compound	method	remark	result
single Pb atom on suspended single-layer 1H-MoS2 with one V_S in the top face	rev-vdW-DF2 on r2SCAN+rVV10 geometries	not checked against measurements; assumes that the spin changes freely	through-sheet diffusion barrier from above, starting at the landing site 7.64 eV; bottom-to-top penetration barrier (E_b) from the as-landed adsorbed state 5.75 eV
one Sc atom on free-standing graphene with a divacancy whose 4 rim atoms each carry one H	rev-vdW-DF2 on r2SCAN+rVV10 geometries	not checked against measurements; leaving the opening costs more	through-plane migration barrier across the sheet from the landing site 0.61 eV; penetration barrier through the sheet from the most stable site 0.82 eV
one Cu atom on free-standing monolayer 1H-WSe2 with a vacancy of one W and three of its Se neighbours (cut from the upper face)	rev-vdW-DF2 on r2SCAN+rVV10 geometries	not checked against measurements; leaving the opening costs more	through-sheet diffusion barrier from above, starting at the landing site 0.00 eV
individual Ti atom on free-standing graphene with a pore-6 defect (six atoms of one ring removed), its 6 edge atoms each decorated with a single F	r2SCAN+rVV10	not checked against measurements; a trap on the path costs more to leave	through-plane migration barrier across the sheet from the landing site 0.51 eV
single Pt atom on freestanding 1H-MoS2 monolayer with two adjacent S vacancies in the top S layer	r2SCAN+rVV10	not checked against measurements	through-sheet diffusion barrier from above, starting at the landing site 4.22 eV; bottom-to-top penetration barrier (E_b) from the as-landed adsorbed state 1.47 eV
Rh adatom on free-standing 1H-MoSe2 monolayer with a MoSe_3 vacancy cut from the upper face, one Mo removed with three of its Se neighbours	r2SCAN+rVV10	not checked against measurements; leaving the opening costs more	through-sheet diffusion barrier from above, starting at the landing site 0.77 eV; bottom-to-top penetration barrier (E_b) from the as-landed adsorbed state 0.77 eV
single Ca atom on free-standing graphene with a mono-H-terminated divacancy (4 rim atoms, one H each)	HSE06+rVV10 on r2SCAN+rVV10 geometries	not checked against measurements	through-plane migration barrier across the sheet from the landing site 2.24 eV; penetration barrier through the sheet from the most stable site 2.37 eV
one Al atom on a freestanding ML h-BN membrane with a double-vacancy (DV) defect	r2SCAN+rVV10	not checked against measurements; the atom falls into the opening, which then holds it; a hop in from further out wasn't calculated; leaving the opening costs more	through-plane migration barrier across the sheet from the landing site 0.00 eV
one zinc atom on free-standing graphene with a six-atom hole (one ring) whose 6 rim atoms are replaced by nitrogen	r2SCAN+rVV10	not checked against measurements; the atom falls into the opening, which then holds it; leaving the opening costs more	through-plane migration barrier across the sheet from the landing site 0.00 eV
single molybdenum adatom on suspended monolayer TiS2 (1T polytype) without defects	RPBE on r2SCAN+rVV10 geometries	not checked against measurements	through-plane migration barrier across the sheet from the landing site 1.10 eV; penetration barrier through the sheet from the most stable site 1.67 eV
single Na atom on unsupported 1H-phase MoS2 monolayer with one Mo atom removed	r2SCAN+rVV10	not checked against measurements; leaving the opening costs more	through-plane migration barrier across the sheet from the landing site 1.03 eV
one tantalum atom on an unsupported 1H-MoTe2 monolayer with a pair of tellurium vacancies stacked directly above one another in the two faces	HSE06+rVV10 on r2SCAN+rVV10 geometries	not checked against measurements; leaving the opening costs more	through-plane migration barrier across the sheet from the landing site 0.99 eV